Calculated properties

When KCuBr₂F (space group P2₁/m, no. 11) is calculated with r2SCAN+U+rVV10, the maximum spin moment within an atomic sphere is 0.61 μ_B.